Calculated properties

At the EAM (force field) level, Fe2CoNi2 (R-3m) shows a Voigt–Reuss–Hill shear modulus of 53.98 GPa, a modulus of elasticity (Hill average) of 144.8 GPa, a stiffness matrix element C11 of 270.4 GPa, a stiffness matrix element C12 of 109.8 GPa, a stiffness matrix element C13 of 78.14 GPa and a stiffness matrix element C33 of 297.7 GPa.
At the r2SCAN level, V5Sn (Cmmm) shows a V/N of 14 Å³/atom.
According to PBEsol, the (0 1 0) facet of YWN3 (C2/m) (5.3 Å thick film) has an ionization potential of 4.9 eV.
According to r2SCAN, the (1 0 0) facet of V2Ni3 (Cmcm) (6.3 Å thick film) has an average DOS within approximately ±0.2 eV of the Fermi level of 0.892 states/eV per atom, a near-E_F spin polarization of 12.94 % and a maximum atom-resolved spin moment of 1.144 Bohr magnetons.
According to PBEsol, Ag3Zn3Ga2 (C2/m) has an incompressibility of 91 GPa.
According to r²SCAN+rVV10, MnBi2GeS6 (R3) (remark: not the ground state; doubtful: the moment doesn't fit the electron count, so bands are partly filled on this k-mesh) has a maximum atom-resolved spin moment of 3.451 Bohr magnetons.
According to PBEsol, S at the N position (site 5 of 8) in Cr2TiNbN4 (P1) (substitution level 1/16) has an a-axis lattice constant of 2.994 Å, a b of 5.146 Å, a lattice parameter c of 9.969 Å, an average distance from the dopant site to its 6 nearest neighbors of 2.381 Å and a change in average atomic volume of 2.782 %.
At the BEEF-vdW level, YZnSbO (P4/nmm) (remark: doubtful: the gap is so narrow that the bands may be inverted) shows a CBM effective mass of 0.88 m_0.
According to PBEsol, AuAsTe (P-1) has an a-axis lattice constant of 4.085 Å, a b of 5.917 Å, a lattice parameter c of 6.655 Å, a calculated density of 9.181 g/cc, a ⟨d_NN⟩ of 2.579 Å and a minimum interatomic distance of 2.512 Å.
At the r²SCAN+SOC level, the (110) surface of HfZr3N4 (P4/mmm) (6.8 Å film) shows an average DOS within approximately ±0.2 eV of the Fermi level of 0.315 states/eV per atom.
At the PET-OMat-S (machine-learned potential) level, the (0 1 0) facet of Ti3Ir2NiIn2Al (Amm2) (19.0 Å thick film) shows a surface energy of 1.5 J m⁻².
At the BEEF-vdW level, HfPdSi (P21/m) shows an average DOS within approximately ±0.4 eV of the Fermi level of 0.331 states/eV per atom.
According to LDA, the (110) surface of TiPt2Cu (P4/mmm) (9.1 Å film) (remark: doubtful: it includes the strain energy of another functional's geometry) has a surface energy of 1.7 J m⁻².
At the vdW-DF-C09 level, a neutral Hf monovacancy (next to 4 S and 2 Se) in Hf3TaS2Se6 (P2/m) (supercell size: 36 atoms, reference: pure elements) (remark: doubtful: it includes the strain energy of another functional's geometry) shows an E_form of 5.9 eV.
According to PBEsol, Cl at the S position in Zn3SSe2 (Cc) (substitution level 1/6) (remark: doubtful) has a substitution energy of 1.6 eV.
At the PBEsol level, the (1 0 1) facet of Sr8Ca (I4/mmm) (10.6 Å thick film) shows a surface energy of 0.5 J m⁻².
At the PBEsol level, TiSbTe (Immm) shows a lowest ω_opt(Γ) (< 0 if imaginary) of 88.83 cm-1.
At the HSE06 level, Cu at the Co position in L12 TaCo3 (Pm-3m) (substitution level 1/24) shows a substitution energy of 0.3 eV.
At the r²SCAN+SOC level, a neutral B interstitial in LaYAl2 (Fm-3m) (32-atom cell) shows an average DOS within approximately ±0.4 eV of the Fermi level of 0.469 states/eV per atom.
According to HISS, the (0 1 0) facet of Mg2ZnO3 (Ama2) (4.0 Å thick film) has a calculated electronic band gap of 4.3 eV.
At the r²SCAN+SOC level, La3Ag2Zn (P4/mmm) shows a calculated electronic band gap of 0.0 eV.
At the r2SCAN level, Sb at the S position (site 1 of 4) in Nb2MoVS8 (P-6m2) (doped with 12.5% antimony) shows an average DOS within approximately ±0.4 eV of the Fermi level of 0.300 states/eV per atom, a near-E_F spin polarization of -25.41 %, a total magnetic moment per cell of 1.734 Bohr magnetons and a maximum atom-resolved spin moment of 0.973 Bohr magnetons.
At the r2SCAN level, W6CoNi3Al6 (P-6) (remark: doubtful: the cell and its end members may not have kept one structure) shows a ΔE_mix vs. P-62m W3Co2Al3 and P-62m W3Ni2Al3 of 3.024 meV/atom.
At the SG4 level, TaRu5 (P-62m) (remark: doubtful: it includes the strain energy of another functional's geometry) shows an enthalpy of formation of -0.1 eV/atom.
According to HSE06, Se at the Te position (next to 3 Hg and 1 Mg) in MgHg2STe2 (Cm) (substitution level 1/12) (remark: doubtful: it includes the strain energy of another functional's geometry) has a substitution energy of -0.2 eV.
According to evGW0@r²SCAN, HfSeHI (R3m) has a calculated electronic band gap of 3.0 eV.
At the PBEsol level, Sc substituting for Y in Y2Co3Ge (R-3m) (1 in 8) shows an average DOS within approximately ±0.4 eV of the Fermi level of 1.100 states/eV per atom.
At the PBEsol level, the (101) surface of V5Mo4Rh (P4/mmm) (5.9 Å film) shows an average DOS within approximately ±0.2 eV of the Fermi level of 1.055 states/eV per atom.
At the HSE06 level, the (11-20) facet of Cr4AuGeC2 (P-6m2) (5.8 Å thick film) shows a calculated electronic band gap of 0.0 eV.
According to r2SCAN, Ti at the In position (6-fold site) in Pd2In3 (P-3m1) (substitution level 1/18) has a substitution energy of 0.5 eV.
According to HSE06, W substituting for Sc (next to 2 As and 3 S) in Sc8As4S3 (C2/m) (1 in 16) has a substitution energy of 4.9 eV.
According to r²SCAN+D3(BJ)-ATM, S at the C position in cubic niobium carbide (substitution level 1/27) (remark: doubtful) has a substitution energy of 0.5 eV.